Simulation summary

nickel digermanide [Fm-3m] by r2SCAN => phonon-limited resistivity at 300 K 11.7 μΩ cm
MgPt$_{2}$Si$_{2}$ [C2/m] by r2SCAN => phonon-limited resistivity at 300 K 23.4 μΩ cm
TiV$_{6}$Ga [Amm2] by PBEsol => phonon-limited resistivity at 300 K 63.7 μΩ cm
BaCo$_{2}$Si$_{2}$ [I4/mmm] by PBEsol => phonon-limited resistivity at 300 K 19.8 μΩ cm
Pt$_{2}$CuAl$_{5}$ [Pm] by r2SCAN => phonon-limited resistivity at 300 K 19.3 μΩ cm
PdAl$_{4}$Si [R-3m] by r2SCAN => phonon-limited resistivity at 300 K 14.8 μΩ cm
Mg$_{4}$LaGa$_{3}$ [P4/mmm] by PBEsol => phonon-limited resistivity at 300 K 15.7 μΩ cm
LaCuGa$_{2}$Al$_{4}$ [P4/mmm], lattice fixed to that of LaAuGa$_{2}$Al$_{4}$ by PBEsol => phonon-limited resistivity at 300 K 24.1 μΩ cm
Ti3C2Ge [P63/mmc] by PBEsol => phonon-limited resistivity at 300 K 15.3 μΩ cm; vs experimental value: resistivity = 28.6 μΩ cm (ceramic)
CaCuGa$_{2}$Si [Imm2] by r2SCAN => phonon-limited resistivity at 300 K 15.9 μΩ cm
TiWC [I41md] by r2SCAN => phonon-limited resistivity at 300 K 32.2 μΩ cm
Ta$_{4}$W$_{2}$Ti$_{3}$ [P-3m1] by r2SCAN => phonon-limited resistivity at 300 K 48.2 μΩ cm
CaScAs [P4/nmm] by r2SCAN (remark: doubtful) => phonon-limited resistivity at 300 K 79.2 μΩ cm
TiHfNi [Fmmm] by PBEsol => phonon-limited resistivity at 300 K 103.4 μΩ cm
Ti4AsSiN2 [P-6m2], on the lattice of Ti4AuSiN2 by PBEsol => phonon-limited resistivity at 300 K 26.9 μΩ cm
CoPtGe$_{2}$Si$_{2}$ [R-3m] by PBEsol => phonon-limited resistivity at 300 K 17.9 μΩ cm
gold [Fm-3m] by PBEsol => phonon-limited resistivity at 300 K 2.4 μΩ cm; vs experimental value: resistivity = 2.22 μΩ cm (fcc)
Ta$_{5}$TiCN$_{5}$ [P3m1] by PBEsol => phonon-limited resistivity at 300 K 24.4 μΩ cm
beryllium [P6$_{3}$/mmc] by r2SCAN => phonon-limited resistivity at 300 K 3.3 μΩ cm; vs experimental value: resistivity = 4 μΩ cm (298 K, conductivity)
Ta$_{2}$WVP$_{4}$ [P-6m2] by PBEsol => phonon-limited resistivity at 300 K 25.1 μΩ cm
IrPt$_{2}$ [I4/mmm] by PBEsol => phonon-limited resistivity at 300 K 11.7 μΩ cm
Hf$_{3}$ZrAl$_{2}$ [P-3m1], lattice fixed to that of Hf$_{3}$NbAl$_{2}$ by r2SCAN => phonon-limited resistivity at 300 K 44.9 μΩ cm
ScZnCoGa [F-43m] by r2SCAN => phonon-limited resistivity at 300 K 52.6 μΩ cm
YTiB4 [Immm, orthorhombic] by PBEsol => phonon-limited resistivity at 300 K 10.7 μΩ cm